DFT results

Formula; Symmetry; Case; Functional; Remark; Result
Ca4AsP11; P1; +2% biaxial strain in the (100) plane; GGA-PBEsol; -; cell volume per atom 21.7 Å3/atom
MgCaF4; #88; -; r²SCAN; without LO-TO splitting; highest phonon wavenumber at q = 0 (without LO–TO splitting) 517 1/cm
InFeCl6; P-1; -; r2SCANh; -; net magnetic moment μ 0.00 μB per atom
InSrGeH; #156; -; MACE-MPA-0 (machine-learned potential); without LO-TO splitting; highest phonon wavenumber at q = 0 (without LO–TO splitting) 993 1/cm
AlKTe2; #140; -; TPSS; -; cell volume per atom 32.9 Å3/atom
LiYAuIn; F-43m; -; MACE-MPA-0 (machine-learned potential); -; ΔHf -0.63 eV per atom
InGa3N4; P-43m; -1% uniaxial strain along [110]; SevenNet-0 (machine-learned potential); -; "strain energy per atom 0.804 meV atom⁻¹; uniaxial stress (+ tensile, − compressive) -2.042 GPa"
ordered Ta0.5Nb0.5Mo4; #65; +1% (001) biaxial strain; r²SCAN; -; cell volume per atom 16.2 Å3/atom
MoW2Ta; #71; -; EAM (force field); -; "polycrystalline shear modulus in the Voigt-Reuss-Hill approximation 121.3 GPa; VRH Young's modulus 314.7 GPa; isotropic Poisson ratio (VRH) 0.297; isotropic aggregate VP 5.062 km s⁻¹; transverse acoustic velocity vT in polycrystalline form 2.718 km s⁻¹; Debye characteristic temperature from elastic data 356.4 K"
ScGaAl2N4; P-42m; -; PET-MAD-S 1.6 (machine-learned potential); -; "lowest zone-centre optic mode frequency (negative when imaginary) 219.5 1/cm; average lattice thermal conductivity at 300 K 79.19 W m⁻¹ K⁻¹; in-plane (⊥ c) lattice thermal conductivity at 300 K 79.71 W m⁻¹ K⁻¹; c-axis phonon thermal conductivity κph at T = 300 K 78.15 W m⁻¹ K⁻¹; mean κ_lat of the monoisotopic crystal at T = 300 K 81.35 W m⁻¹ K⁻¹"
AlLuMgO4; #74; +1% [010] uniaxial strain; GGA-PBEsol; without LO-TO splitting; highest phonon wavenumber at q = 0 (without LO–TO splitting) 655 1/cm
Al3InN3As; #160; -0.75% (0001) biaxial strain; r²SCAN; -; "density of electronic states g(E) within roughly 0.2 eV on either side of the Fermi level 0.130 states/eV per atom; strain energy per atom 1.167 meV atom⁻¹; mean in-plane stress σ∥ (positive = tensile) -1.690 GPa"
GeRu2O6; P-31m; -; LDA; -; net magnetic moment μ 0.00 μB per atom
Ga4AlAs5; R3m; -; rMS-RPBEl; doubtful: it includes the strain energy of another functional's geometry; ΔHf -0.38 eV per atom
Zn3PbSe2Te2; #38; cell parameters taken from PbCd3Se2Te2; evGW0@r2SCAN; -; calculated energy gap 1.45 eV
CaRbCO3F; #187; -; SevenNet-0+D3(BJ) (machine-learned potential); -; ΔHf -2.51 eV per atom